Relaxed structures from a DFT study of an As vacancy near the interface of Al2O3 on As-terminated In0.5Ga0.5As(001)

They can include metastable forms and reference structures, such as a clean host or a free molecule. Learned potentials proposed many of the starting structures, and made any amorphous part.

A periodic cell (Al58As55Ga24H4In24O81, charge -3), relaxed in r2SCAN:
246
Lattice="11.849 0 0 0 11.7451 0 -0.5169 -0.4714 31.2563" pbc="T T T"
As 3.942 4.681 0.05
As 1.03 0.656 0.285
As 8.22 7.65 0.304
As 8.796 1.691 0.388
As 10.698 4.78 0.415
H 5.25 5.377 0.36
As 0.683 6.47 0.482
As 3.621 9.416 0.618
As 9.763 9.558 0.671
In 6.361 2.569 1.172
In 5.931 8.695 1.545
In 11.749 2.633 1.561
Ga 2.871 11.545 1.632
Ga 2.675 5.7 1.825
Ga 9.102 5.85 1.927
In 0.015 8.576 1.905
Ga 8.895 11.592 1.887
As 4.426 1.387 2.892
As 7.495 4.241 3.024
As 4.294 7.155 3.141
As 1.501 4.066 3.242
As 1.579 10.132 3.31
As 7.409 10.121 3.253
As 10.309 1.296 3.373
As 10.278 7.249 3.531
In 5.791 -0.069 4.601
Ga 3.06 2.742 4.559
Ga 8.832 2.813 4.631
In 5.871 5.642 4.584
Ga 2.973 8.624 4.673
In 0.024 5.601 4.776
Ga 8.788 8.706 4.794
In 0.008 11.568 4.835
As 7.442 1.342 6.119
As 4.305 4.216 6.147
As 1.673 1.35 6.167
As 10.158 4.243 6.211
As 1.589 7.18 6.175
As 7.4 7.17 6.153
As 4.287 10.161 6.156
As 10.176 10.145 6.253
Ga 8.814 -0.085 7.626
In -0.012 2.79 7.612
In 5.882 2.781 7.648
Ga 2.935 5.709 7.606
Ga 8.806 5.767 7.634
In -0.041 8.641 7.65
In 5.87 8.691 7.641
Ga 2.954 11.619 7.655
As 10.196 1.357 9.098
As 1.537 4.308 9.12
As 7.436 4.308 9.119
As 4.254 7.199 9.091
As 10.162 7.229 9.139
As 1.54 10.175 9.102
As 7.47 10.191 9.119
As 4.297 1.337 9.175
Ga 8.833 2.853 10.544
Ga 2.89 8.677 10.535
In -0.058 -0.098 10.582
Ga 2.895 2.834 10.581
In -0.092 5.766 10.607
In 5.817 5.754 10.606
Ga 8.833 8.753 10.611
In 5.927 -0.098 10.658
As 1.445 7.333 12.048
As 7.414 7.269 12.034
As 4.318 10.075 12.004
As 1.494 1.422 12.052
As 7.511 1.456 12.105
As 4.216 4.296 12.109
As 10.157 4.273 12.069
As 10.201 10.24 12.117
Ga 2.951 -0.13 13.315
Ga 2.742 5.796 13.459
Ga 8.754 5.781 13.457
Ga 8.928 0.065 13.604
In -0.118 2.856 13.625
In 5.877 2.879 13.619
In 5.88 8.682 13.637
In -0.085 8.798 13.663
As 4.183 1.296 14.841
As 10.04 7.238 14.947
As 7.535 10.312 14.944
As 4.116 7.161 14.95
As 1.636 10.376 14.961
As 1.425 4.421 15.055
As 7.404 4.472 15.095
As 10.347 1.382 15.297
Ga 2.511 2.507 16.3
Ga 2.955 8.836 16.343
In 5.71 -0.172 16.366
Ga 8.826 2.989 16.47
In -0.259 5.864 16.529
Ga 8.946 8.907 16.455
In 5.506 5.666 16.613
In 0.728 0.337 16.811
As 6.636 7.974 17.515
As 0.849 8.05 17.557
H 8.459 0.407 17.743
As 7.352 1.442 17.716
As 4.401 3.426 17.661
As 4.776 9.618 17.91
As 10.876 9.698 17.916
As 10.024 4.534 18.265
H 1.234 7.723 18.989
Al 2.998 3.975 19.429
Al 1.018 0.339 19.559
O 9.479 -0.258 19.74
O 1.357 4.634 19.707
O -0.113 1.797 19.799
Al -0.151 3.617 19.827
O 6.852 5.867 19.825
Al 6.88 7.823 19.912
Al 8.613 5.692 19.994
Al 7.357 1.74 20.139
O 4.413 0.338 20.227
O 6.873 9.578 20.24
O 8.715 7.47 20.416
Al 10.261 1.039 20.499
O 9.021 2.337 20.498
O 3.773 5.257 20.479
Al 8.222 10.665 20.541
Al 5.498 10.779 20.533
O 2.815 2.685 20.689
O 6.008 2.793 20.683
Al 4.418 1.93 20.752
O 6.994 0.164 20.891
Al 5.431 5.74 20.856
Al 2.063 5.846 20.989
O 5.408 7.501 21.087
O 0.816 11.354 21.1
O 2.55 7.525 21.401
O 0.314 6.339 21.547
O 11.14 3.716 21.563
O 8.718 4.943 21.632
Al 9.73 8.24 21.694
O 11.416 8.789 21.92
O 9.052 9.893 21.903
Al 9.241 3.275 22.016
Al 4.08 8.296 21.998
O 4.625 10.032 21.982
O 10.395 0.779 22.272
O 6.177 5.103 22.381
Al 0.993 7.781 22.405
Al 0.479 10.297 22.392
O 4.39 2.58 22.538
Al 2.664 3.164 22.533
Al 6.105 3.302 22.451
O 1.952 4.764 22.45
Al 0.142 4.93 22.571
O 7.707 2.512 22.651
Al 7.841 5.881 22.939
O 9.178 7.163 23.008
O 1.794 9.36 23.064
O 1.203 2.435 23.216
Al 11.358 1.897 23.269
Al 9.614 10.881 23.258
Al 4.699 10.965 23.566
O 10.006 2.994 23.659
O 4.03 7.698 23.702
O 5.801 0.713 23.826
O 11.295 10.751 23.828
O 8.37 0.071 24.058
O 3.437 0.513 24.086
Al 7.341 1.524 24.097
O 1.193 7.193 24.072
O 11.348 5.147 24.233
O 6.996 7.067 24.198
O 6.073 3.123 24.312
O 6.033 9.976 24.347
Al 4.54 1.952 24.442
O 8.226 4.846 24.403
O 8.93 9.469 24.529
O 3.164 3.321 24.591
Al 8.683 7.743 24.626
Al 2.488 8.521 24.558
Al 5.316 7.157 24.775
O 3.659 9.96 24.828
O -0.06 1.454 24.943
Al 9.884 4.283 24.873
Al 7.584 10.478 24.967
Al 1.49 2.462 25.11
Al 6.625 4.559 25.165
O 5.084 5.448 25.284
Al 0.79 5.92 25.302
Al -0.198 -0.21 25.38
Al 2.92 -0.277 25.641
Al 3.541 4.617 25.8
O 7.734 1.634 25.922
O 2.475 5.953 25.909
O 1.261 10.792 25.944
O 9.428 7 25.971
Al 5.201 9.842 25.976
O 0.905 3.834 26.093
O 2.366 1.356 26.214
O 4.846 2.052 26.295
O 5.242 8.082 26.284
O 2.119 8.478 26.306
O 9.777 3.448 26.42
O 10.253 0.097 26.452
Al 9.39 1.675 26.633
O 6.973 10.259 26.595
O 6.782 4.051 26.81
O 0.218 6.698 26.794
O 4.326 11.156 26.826
Al 6.434 2.303 26.968
Al 10.548 7.536 27.181
O 11.054 9.255 27.224
Al 1.044 9.596 27.344
Al 2.047 7.013 27.439
Al 3.349 2.075 27.513
O 3.28 3.892 27.451
Al 1.061 3.745 27.877
Al 10.507 10.823 27.946
Al 5.142 7.639 28.025
O 3.74 6.599 28.201
Al 9.616 3.736 28.294
Al 7.554 10.066 28.27
O 9.244 1.984 28.371
Al 6.679 4.867 28.377
O 6.521 6.605 28.417
O 8.256 8.518 28.442
O 0.332 11.143 28.373
O 1.673 2.148 28.529
O 11.289 4.143 28.601
O 1.556 5.408 28.615
O 8.93 11.152 28.629
Al 4.638 11.276 28.606
O 6.743 2.099 28.684
O 1.677 8.473 28.651
O 4.632 9.2 28.704
O 4.29 1.373 28.848
O 8.399 4.946 28.768
O 10.284 6.794 28.793
Al 3.493 5.007 28.989
O 6.422 11.238 29.017
O 5.245 4.199 29.108
Al 8.376 6.894 29.098
O 2.857 11.04 29.099
Al 1.441 0.479 29.327
Al 7.917 0.829 29.313
Al -0.17 5.749 29.351
Al 2.998 9.289 29.549
Al 5.312 2.504 29.819
H 9.584 9.406 30.495

A periodic cell (Al58As55Ga24H4In24O81, charge -2, net moment 1 μB), relaxed in r2SCAN:
246
Lattice="11.849 0 0 0 11.7451 0 -0.5169 -0.4714 31.2563" pbc="T T T"
As 4.073 4.814 0.174
As 0.972 0.719 0.274
As 8.409 1.866 0.335
H 5.281 5.721 0.329
As 8.174 7.719 0.28
As 10.731 4.883 0.437
As 0.731 6.572 0.518
As 3.551 9.405 0.635
As 9.71 9.643 0.641
In 5.946 2.806 1.32
In 0.002 2.766 1.591
In 5.88 8.759 1.567
Ga 2.765 11.53 1.636
Ga 8.766 11.697 1.807
Ga 2.693 5.818 1.917
Ga 9.06 5.93 1.906
In 11.785 8.649 1.94
As 4.277 1.389 2.948
As 7.431 4.341 3.02
As 10.248 1.384 3.239
As 4.289 7.248 3.214
As 7.375 10.197 3.231
As 1.512 4.168 3.288
As 1.513 10.179 3.342
As 10.214 7.301 3.539
In 5.768 -0.014 4.621
Ga 2.993 2.791 4.638
Ga 8.785 2.866 4.589
In 5.85 5.717 4.649
Ga 2.93 8.699 4.722
In -0.023 5.68 4.804
Ga 8.749 8.785 4.803
In 11.767 11.669 4.788
As 7.42 1.412 6.107
As 1.589 1.401 6.177
As 4.278 4.268 6.171
As 10.111 4.283 6.188
As 1.555 7.24 6.196
As 7.377 7.255 6.176
As 4.256 10.231 6.172
As 10.143 10.223 6.242
Ga 8.783 -0.022 7.639
In -0.064 2.859 7.644
Ga 2.904 5.765 7.634
Ga 8.781 5.821 7.641
Ga 2.907 -0.064 7.667
In 5.866 2.838 7.671
In -0.072 8.718 7.662
In 5.837 8.76 7.678
As 10.165 1.407 9.113
As 1.508 4.365 9.133
As 7.422 4.364 9.126
As 4.228 7.253 9.107
As 10.146 7.281 9.134
As 1.515 10.233 9.111
As 7.447 10.256 9.133
As 4.269 1.387 9.169
In -0.077 -0.044 10.606
Ga 2.872 2.88 10.595
Ga 8.811 2.907 10.568
In -0.109 5.83 10.633
In 5.798 5.804 10.622
Ga 2.867 8.736 10.558
Ga 8.823 8.808 10.621
In 5.895 -0.04 10.681
As 7.411 7.315 12.029
As 4.29 10.131 12.027
As 1.484 1.463 12.068
As 7.484 1.508 12.113
As 4.198 4.339 12.111
As 10.168 4.304 12.079
As 1.429 7.4 12.069
As 10.189 10.289 12.131
Ga 2.935 -0.073 13.365
Ga 8.763 5.821 13.446
Ga 2.72 5.835 13.467
Ga 8.934 0.145 13.62
In 5.845 2.917 13.643
In 5.883 8.735 13.633
In -0.129 2.867 13.671
In -0.084 8.87 13.705
As 4.152 1.35 14.895
As 4.132 7.198 14.931
As 10.041 7.278 14.947
As 7.545 10.358 14.931
As 1.631 10.442 15.043
As 1.443 4.435 15.067
As 7.422 4.506 15.067
As 10.385 1.349 15.335
Ga 2.977 8.848 16.341
In 5.713 -0.146 16.355
Ga 2.488 2.54 16.422
Ga 8.838 2.974 16.401
Ga 8.966 8.958 16.448
In -0.255 5.875 16.502
In 5.569 5.74 16.578
In 0.87 0.091 17.236
As 6.69 8.014 17.5
As 4.503 3.542 17.619
As 0.882 8.024 17.561
H 8.464 0.409 17.711
As 7.368 1.458 17.693
As 4.815 9.635 17.912
As 10.892 9.648 17.994
As 10.012 4.54 18.228
H 1.272 7.667 18.984
Al 2.942 3.898 19.29
O 9.521 -0.289 19.719
O 1.354 4.606 19.725
O -0.076 1.878 19.839
Al -0.2 3.673 19.825
O 6.852 5.83 19.795
Al 1.466 0.857 19.87
Al 6.888 7.773 19.891
Al 8.615 5.659 19.951
Al 7.378 1.696 20.112
O 2.666 2.299 20.185
O 4.409 0.261 20.271
O 6.902 9.515 20.257
Al 10.327 1.011 20.446
O 8.732 7.425 20.394
O 9.047 2.286 20.499
O 3.751 5.078 20.505
Al 8.255 10.617 20.497
Al 5.526 10.718 20.504
Al 4.358 1.894 20.648
O 5.99 2.702 20.665
O 7.025 0.112 20.844
Al 5.412 5.663 20.8
Al 2.082 5.772 20.983
O 5.384 7.429 21.037
O 1.063 -0.162 21.235
O 2.578 7.453 21.374
O 0.316 6.333 21.546
O 11.124 3.735 21.583
O 8.71 4.911 21.595
Al 9.791 8.209 21.633
O -0.361 8.84 21.812
O 9.085 9.845 21.863
Al 9.244 3.256 21.995
Al 4.093 8.247 21.969
O 4.661 9.97 21.972
O 10.439 0.731 22.242
O 6.166 5.058 22.347
Al 1.024 7.799 22.333
Al 0.586 10.353 22.321
O 4.229 2.645 22.369
Al 6.051 3.255 22.4
O 1.923 4.751 22.49
O 7.696 2.519 22.634
Al 0.109 4.945 22.582
Al 2.673 3.263 22.923
Al 7.843 5.851 22.886
O 9.228 7.12 22.967
O 1.87 9.354 22.992
Al 9.67 10.851 23.18
Al 11.357 1.854 23.279
O 1.197 2.426 23.342
Al 4.715 10.933 23.522
O 5.801 0.72 23.709
O 10.01 2.964 23.659
O 4.039 7.666 23.687
O 11.34 10.684 23.775
O 8.403 0.01 23.997
Al 7.377 1.455 24.008
O 1.17 7.256 24.036
O 3.464 0.482 24.113
O 7.017 7.046 24.158
O 5.98 3.107 24.258
O 11.364 5.133 24.271
O 6.065 9.994 24.338
O 8.21 4.813 24.37
Al 4.575 1.875 24.49
Al 2.513 8.524 24.522
O 8.984 9.411 24.509
Al 8.733 7.688 24.585
O 3.204 3.281 24.662
Al 5.339 7.143 24.749
O 3.692 9.927 24.813
Al 9.87 4.27 24.867
Al 7.648 10.42 24.939
O -0.127 1.349 24.963
Al 6.595 4.53 25.102
Al 1.402 2.327 25.235
O 5.068 5.445 25.277
Al 0.737 6.058 25.267
Al -0.219 -0.338 25.356
Al 2.945 -0.346 25.653
O 7.774 1.613 25.827
Al 3.55 4.608 25.845
O 2.388 5.859 25.899
O 9.475 6.93 25.934
O 1.273 10.714 25.917
Al 5.25 9.815 25.955
O 0.871 3.639 26.229
O 2.387 1.264 26.267
O 4.882 1.938 26.297
O 5.272 8.056 26.273
O 2.153 8.405 26.285
O 10.236 -0.007 26.443
O 9.771 3.418 26.407
Al 9.437 1.62 26.564
O 7.033 10.222 26.572
O 6.753 4.017 26.757
O 0.212 6.691 26.829
O 4.347 11.077 26.842
Al 6.482 2.256 26.884
Al 10.511 7.502 27.214
O 11.072 9.207 27.235
Al 1.064 9.523 27.325
Al 2.038 6.944 27.448
Al 3.392 2.012 27.545
O 3.384 3.831 27.461
Al 1.02 3.645 27.966
Al 5.134 7.584 28.007
Al 10.542 10.777 27.958
O 3.748 6.504 28.174
Al 7.609 9.989 28.243
O 9.283 1.898 28.319
Al 9.608 3.669 28.259
Al 6.679 4.817 28.339
O 6.518 6.554 28.411
O 8.328 8.434 28.356
O 0.373 11.096 28.366
O 6.804 2.023 28.581
O 1.749 2.098 28.596
O 1.703 8.415 28.639
Al 4.672 11.193 28.616
O 11.261 4.06 28.669
O 1.565 5.297 28.668
O 4.634 9.124 28.732
O 8.973 11.074 28.68
O 8.39 4.873 28.752
O 10.276 6.717 28.813
O 4.356 1.305 28.877
Al 3.521 4.911 28.987
O 6.464 11.149 28.993
Al 8.377 6.835 29.099
O 2.888 10.994 29.121
O 5.303 4.11 29.155
Al 1.471 0.419 29.344
Al 7.955 0.765 29.262
Al -0.202 5.668 29.42
Al 2.999 9.241 29.561
Al 5.467 2.392 29.773
H 9.604 9.409 30.468

A periodic cell (Al58As55Ga24H4In24O81, charge -1), relaxed in r2SCAN:
246
Lattice="11.849 0 0 0 11.7451 0 -0.5169 -0.4714 31.2563" pbc="T T T"
As 0.943 0.753 0.2
As 7.932 2.074 0.222
As 4.131 4.707 0.19
As 8.1 7.732 0.241
As 10.62 4.812 0.392
H 5.238 5.727 0.411
As 0.642 6.483 0.489
As 3.452 9.353 0.621
As 9.574 9.694 0.65
In 11.778 2.741 1.574
In 5.759 8.708 1.58
Ga 2.626 11.46 1.613
In 5.693 2.929 1.694
Ga 8.495 -0.002 1.757
Ga 2.597 5.697 1.898
Ga 8.978 5.927 1.856
In 11.66 8.589 1.9
As 4.068 1.296 3.04
As 10.05 1.379 3.126
As 7.353 4.41 3.127
As 4.141 7.177 3.2
As 7.218 10.17 3.228
As 1.38 4.113 3.312
As 1.358 10.126 3.315
As 10.094 7.27 3.531
Ga 8.647 2.821 4.607
Ga 2.792 2.717 4.711
In 5.665 5.7 4.721
Ga 2.759 8.626 4.705
In 5.61 11.646 4.679
In 11.543 11.605 4.698
In 11.672 5.628 4.813
Ga 8.606 8.739 4.8
As 7.272 1.355 6.114
As 1.348 1.299 6.168
As 4.111 4.194 6.202
As 9.966 4.218 6.2
As 1.4 7.176 6.207
As 7.224 7.223 6.195
As 4.071 10.135 6.183
As 9.985 10.176 6.24
Ga 8.6 5.74 7.648
Ga 8.609 -0.095 7.658
In 5.698 2.752 7.694
In 11.59 2.762 7.682
Ga 2.725 5.683 7.661
In 11.606 8.649 7.667
In 5.646 8.674 7.712
Ga 2.692 11.582 7.658
As 4.067 1.287 9.141
As 1.339 4.25 9.138
As 7.239 4.288 9.147
As 4.054 7.149 9.144
As 9.969 7.195 9.121
As 1.337 10.138 9.141
As 7.257 10.18 9.136
As 9.955 1.329 9.165
In 11.592 -0.128 10.629
Ga 2.702 2.764 10.611
Ga 8.581 2.821 10.63
In 11.539 5.7 10.608
Ga 2.686 8.628 10.598
Ga 8.614 8.697 10.604
In 5.667 -0.146 10.669
In 5.593 5.673 10.679
As 1.261 7.209 12.044
As 7.21 7.208 12.042
As 1.327 1.358 12.095
As 9.987 4.202 12.106
As 4.114 10.029 12.069
As 9.977 10.174 12.086
As 7.153 1.441 12.151
As 3.989 4.205 12.178
Ga 2.715 11.524 13.424
Ga 8.656 0.02 13.501
Ga 8.542 5.693 13.454
Ga 2.479 5.678 13.56
In 11.535 8.657 13.581
In -0.178 2.881 13.693
In 5.673 8.587 13.679
In 5.515 2.778 13.837
As 9.838 7.144 14.922
As 1.373 10.173 14.909
As 7.37 10.239 14.903
As 3.955 7.02 15.005
As 10.078 1.338 15.108
As 7.212 4.384 15.134
As 3.818 1.104 15.186
As 1.414 4.239 15.25
Ga 2.808 8.751 16.344
In 11.5 5.782 16.394
Ga 8.761 8.824 16.38
In 5.625 11.436 16.428
Ga 8.678 2.902 16.454
In 0.023 -0.023 16.631
In 5.388 5.556 16.743
Ga 2.443 1.308 17.424
As 6.519 7.91 17.51
As 0.685 7.957 17.531
H 8.462 0.28 17.684
As 7.346 1.3 17.762
As 4.348 3.11 17.874
As 10.68 9.575 17.924
As 4.637 9.516 17.955
As 9.998 4.508 18.216
H 0.971 7.616 18.981
Al 2.98 3.972 19.473
O 9.639 -0.215 19.729
O 1.405 4.714 19.747
O 0.115 1.94 19.834
Al -0.136 3.742 19.808
O 6.918 5.902 19.823
Al 8.672 5.71 19.945
Al 6.945 7.86 19.888
Al 1.737 1.073 20.028
Al 7.571 1.737 20.169
O 6.973 9.636 20.162
O 4.552 0.421 20.311
Al 10.515 1.049 20.445
O 8.808 7.492 20.372
Al 4.597 2.107 20.485
O 9.239 2.331 20.496
O 3.843 5.211 20.518
Al 8.368 10.68 20.492
O 6.25 2.845 20.648
Al 5.651 10.867 20.583
O 2.722 2.534 20.734
O 7.172 0.18 20.944
Al 5.51 5.762 20.864
Al 2.156 5.881 21.029
O 1.206 -0.159 21.135
O 5.494 7.528 21.085
O 2.661 7.553 21.394
O 11.223 3.824 21.558
O 8.817 4.967 21.582
O 0.415 6.406 21.609
Al 9.889 8.256 21.615
O -0.263 8.916 21.806
O 9.176 9.882 21.852
Al 9.402 3.325 21.984
Al 4.181 8.348 21.981
O 4.768 10.066 21.979
O 10.613 0.749 22.23
Al 0.702 10.429 22.302
O 4.506 2.713 22.407
Al 6.244 3.332 22.404
O 6.301 5.144 22.387
Al 1.111 7.879 22.379
O 2.044 4.772 22.472
O 7.868 2.558 22.618
Al 2.774 3.173 22.613
Al 0.247 4.97 22.599
Al 7.981 5.91 22.885
O 9.334 7.184 22.957
O 1.971 9.433 23.007
Al 9.795 10.857 23.187
Al -0.373 1.869 23.305
O 1.302 2.435 23.273
Al 4.844 11.009 23.534
O 5.947 0.759 23.73
O 10.158 3.011 23.651
O 4.144 7.746 23.691
O -0.376 10.745 23.781
O 8.537 0.044 23.975
Al 7.526 1.5 23.987
O 3.581 0.543 24.073
O 1.275 7.334 24.078
O 7.14 7.076 24.205
O 6.187 3.158 24.278
O -0.35 5.178 24.287
O 6.184 10.021 24.329
Al 4.689 1.975 24.372
O 8.371 4.874 24.359
Al 2.627 8.599 24.533
O 9.11 9.457 24.5
O 3.284 3.304 24.569
Al 8.857 7.733 24.592
Al 5.44 7.202 24.75
O 3.817 9.997 24.813
Al 10.01 4.305 24.871
Al 7.765 10.468 24.918
O 0.027 1.418 24.984
Al 6.728 4.644 25.064
Al 1.597 2.413 25.159
O 5.163 5.495 25.229
Al 0.871 6.093 25.287
Al -0.074 -0.269 25.361
Al 3.073 -0.272 25.632
O 7.952 1.67 25.785
Al 3.65 4.621 25.759
O 2.53 5.913 25.908
O 9.622 6.988 25.931
Al 5.367 9.867 25.948
O 1.409 10.753 25.907
O 4.988 1.982 26.22
O 1.037 3.698 26.203
O 2.504 1.317 26.252
O 5.372 8.109 26.286
O 2.297 8.455 26.297
O 9.91 3.467 26.423
O 10.376 0.048 26.453
Al 9.58 1.674 26.573
O 7.161 10.271 26.557
Al 6.601 2.34 26.725
O 6.861 4.106 26.718
O 0.353 6.715 26.875
O 4.46 11.119 26.851
Al 10.644 7.554 27.214
O 11.198 9.255 27.243
Al 1.193 9.569 27.315
O 3.563 3.87 27.415
Al 2.199 6.995 27.442
Al 3.553 2.05 27.493
Al 1.145 3.664 27.943
Al 5.249 7.632 28.02
Al 10.676 10.831 27.963
O 3.879 6.537 28.225
Al 7.736 10.031 28.224
O 9.423 1.94 28.346
Al 9.732 3.716 28.276
Al 6.793 4.852 28.315
O 6.942 2.04 28.398
O 6.631 6.589 28.389
O 8.439 8.475 28.358
O 0.517 11.138 28.351
O 1.895 2.143 28.589
O 1.82 8.454 28.635
Al 4.791 11.227 28.616
O -0.455 4.111 28.66
O 8.503 4.922 28.729
O 1.725 5.298 28.677
O 9.095 11.125 28.69
O 10.386 6.764 28.806
O 4.743 9.165 28.769
O 4.496 1.349 28.863
Al 3.657 4.897 28.946
O 6.589 11.183 28.976
Al 8.475 6.865 29.07
Al 8.039 0.818 29.181
O 5.461 4.111 29.198
O 3.021 11.05 29.172
Al 1.596 0.474 29.328
Al -0.041 5.738 29.326
Al 3.098 9.285 29.572
Al 5.708 2.363 29.672
H 9.485 9.448 30.482

A periodic cell (Al58As55Ga24H4In24O81, net moment 1 μB), relaxed in r2SCAN:
246
Lattice="11.849 0 0 0 11.7451 0 -0.5169 -0.4714 31.2563" pbc="T T T"
As 0.941 0.749 0.203
As 7.934 2.069 0.231
As 4.131 4.707 0.193
As 8.1 7.733 0.245
As 10.621 4.814 0.4
H 5.237 5.728 0.413
As 0.644 6.482 0.495
As 3.453 9.351 0.623
As 9.575 9.694 0.654
In 11.78 2.74 1.574
In 5.762 8.709 1.578
Ga 2.627 11.459 1.613
In 5.693 2.931 1.697
Ga 8.495 -0.003 1.763
Ga 2.599 5.696 1.904
Ga 8.979 5.929 1.862
In 11.662 8.59 1.902
As 4.068 1.298 3.044
As 10.053 1.379 3.132
As 7.354 4.409 3.133
As 4.143 7.179 3.204
As 7.218 10.166 3.234
As 1.381 4.11 3.317
As 1.36 10.127 3.32
As 10.096 7.273 3.535
Ga 8.649 2.821 4.607
Ga 2.795 2.717 4.714
In 5.667 5.702 4.722
Ga 2.762 8.626 4.706
In 5.612 11.647 4.677
In 11.545 11.606 4.7
In 11.674 5.629 4.811
Ga 8.608 8.739 4.802
As 7.275 1.353 6.118
As 1.354 1.297 6.177
As 4.112 4.198 6.21
As 9.969 4.221 6.204
As 1.401 7.176 6.21
As 7.227 7.22 6.203
As 4.074 10.136 6.187
As 9.987 10.177 6.246
Ga 8.611 -0.094 7.657
In 5.704 2.753 7.691
In 11.596 2.768 7.676
Ga 2.727 5.688 7.661
Ga 8.606 5.74 7.65
In 11.608 8.648 7.664
In 5.65 8.677 7.709
Ga 2.697 11.579 7.66
As 4.075 1.287 9.147
As 1.341 4.256 9.146
As 4.055 7.157 9.149
As 9.973 7.197 9.13
As 1.341 10.132 9.148
As 7.26 10.179 9.145
As 9.963 1.331 9.162
As 7.247 4.283 9.153
In 11.595 -0.127 10.617
Ga 2.71 2.768 10.603
Ga 8.597 2.818 10.623
In 11.544 5.707 10.612
Ga 2.686 8.627 10.605
Ga 8.618 8.698 10.605
In 5.67 -0.147 10.671
In 5.599 5.678 10.664
As 7.211 7.208 12.044
As 1.326 1.364 12.089
As 9.998 4.197 12.113
As 1.27 7.203 12.071
As 4.103 10.04 12.084
As 9.99 10.178 12.091
As 7.179 1.431 12.151
As 3.999 4.21 12.172
Ga 2.707 -0.195 13.424
Ga 8.558 5.7 13.44
Ga 8.669 0.007 13.507
Ga 2.484 5.646 13.569
In 11.546 8.67 13.588
In -0.162 2.879 13.691
In 5.666 8.586 13.667
In 5.552 2.792 13.796
As 9.855 7.139 14.915
As 1.391 10.197 14.945
As 7.376 10.224 14.9
As 3.931 7.033 15.002
As 3.88 1.124 15.145
As 10.081 1.358 15.124
As 7.247 4.37 15.115
As 1.42 4.211 15.281
In 11.495 5.763 16.394
Ga 2.806 8.754 16.375
Ga 8.731 8.776 16.372
In 5.648 11.428 16.428
Ga 8.687 2.913 16.498
In -0.15 -0.187 16.631
In 5.446 5.602 16.649
Ga 2.712 1.515 17.364
As 0.678 7.928 17.548
As 6.518 7.911 17.527
H 8.465 0.278 17.689
As 7.347 1.297 17.771
As 4.484 3.234 17.902
As 4.64 9.516 17.954
As 10.623 9.478 17.976
As 9.983 4.519 18.221
H 0.971 7.588 18.996
Al 2.995 3.986 19.465
O 9.626 -0.217 19.729
O 1.409 4.713 19.727
O 0.094 1.948 19.799
Al -0.141 3.754 19.802
O 6.897 5.904 19.823
Al 6.936 7.863 19.907
Al 1.695 1.091 19.982
Al 8.65 5.71 19.954
O 4.546 0.426 20.234
Al 7.566 1.735 20.18
O 6.963 9.643 20.153
Al 10.503 1.05 20.443
O 8.791 7.491 20.378
Al 4.595 2.099 20.53
O 9.231 2.334 20.496
O 3.836 5.218 20.525
Al 8.357 10.683 20.504
Al 5.641 10.874 20.575
O 2.724 2.515 20.664
O 6.246 2.836 20.659
Al 5.499 5.772 20.879
O 7.157 0.181 20.952
Al 2.148 5.884 21.027
O 1.207 -0.169 21.071
O 5.485 7.54 21.09
O 2.654 7.557 21.384
O 11.218 3.834 21.545
O 8.805 4.967 21.584
O 0.411 6.41 21.601
Al 9.884 8.253 21.616
O -0.27 8.923 21.791
O 9.166 9.876 21.854
Al 9.399 3.328 21.986
Al 4.165 8.363 21.983
O 4.757 10.085 21.971
O 10.629 0.752 22.217
Al 0.7 10.442 22.274
O 4.486 2.712 22.38
Al 6.24 3.334 22.413
O 6.292 5.146 22.389
Al 1.106 7.889 22.368
O 2.03 4.765 22.459
O 7.866 2.561 22.624
Al 2.769 3.18 22.644
Al 0.233 4.978 22.595
Al 7.974 5.911 22.895
O 9.335 7.181 22.959
O 1.972 9.445 22.985
Al 9.79 10.825 23.205
Al -0.377 1.866 23.31
O 1.303 2.418 23.267
Al 4.843 11.011 23.539
O 10.163 3.02 23.646
O 5.943 0.765 23.72
O 4.138 7.75 23.686
O -0.371 10.747 23.769
O 8.538 0.039 23.971
Al 7.527 1.494 23.987
O 3.581 0.544 24.076
O 1.267 7.348 24.067
O 7.136 7.083 24.198
O 6.165 3.162 24.271
O -0.354 5.184 24.284
O 6.184 10.028 24.33
Al 4.688 1.966 24.396
O 8.361 4.871 24.363
Al 2.62 8.608 24.53
O 9.112 9.457 24.498
O 3.283 3.303 24.562
Al 8.855 7.731 24.594
Al 5.434 7.202 24.747
O 3.816 9.997 24.808
Al 10.007 4.31 24.876
Al 7.764 10.469 24.925
O 0.021 1.415 24.986
Al 6.719 4.636 25.072
Al 1.589 2.403 25.166
O 5.158 5.495 25.228
Al 0.863 6.111 25.281
Al -0.077 -0.275 25.36
Al 3.071 -0.276 25.636
O 7.945 1.666 25.783
Al 3.643 4.623 25.761
O 2.52 5.912 25.897
O 9.62 6.983 25.931
O 1.407 10.75 25.902
Al 5.367 9.863 25.952
O 4.989 1.978 26.227
O 1.033 3.689 26.205
O 2.507 1.315 26.252
O 5.369 8.106 26.283
O 2.293 8.454 26.293
O 10.369 0.041 26.448
O 9.905 3.463 26.422
Al 9.576 1.67 26.575
O 7.162 10.262 26.56
Al 6.601 2.332 26.74
O 6.855 4.098 26.722
O 0.347 6.72 26.87
O 4.459 11.115 26.851
Al 10.637 7.553 27.219
O 11.195 9.254 27.24
Al 1.19 9.566 27.315
O 3.559 3.868 27.412
Al 2.192 6.992 27.441
Al 3.547 2.048 27.504
Al 1.14 3.661 27.945
Al 5.245 7.628 28.019
Al 10.674 10.829 27.963
O 3.875 6.532 28.218
Al 7.737 10.023 28.229
O 9.421 1.934 28.345
Al 9.729 3.712 28.279
Al 6.789 4.849 28.32
O 0.515 11.137 28.347
O 6.942 2.036 28.41
O 6.628 6.586 28.391
O 8.445 8.467 28.355
O 1.895 2.14 28.59
O 1.818 8.451 28.633
Al 4.79 11.221 28.618
O -0.459 4.106 28.664
O 8.499 4.917 28.732
O 1.72 5.297 28.675
O 9.095 11.12 28.692
O 10.386 6.757 28.809
O 4.741 9.162 28.767
O 4.495 1.344 28.866
Al 3.654 4.896 28.946
O 6.589 11.177 28.977
Al 8.475 6.859 29.073
Al 8.037 0.81 29.188
O 5.455 4.106 29.199
O 3.018 11.046 29.171
Al 1.594 0.47 29.33
Al -0.044 5.732 29.334
Al 3.096 9.281 29.571
Al 5.704 2.359 29.681
H 9.485 9.45 30.486
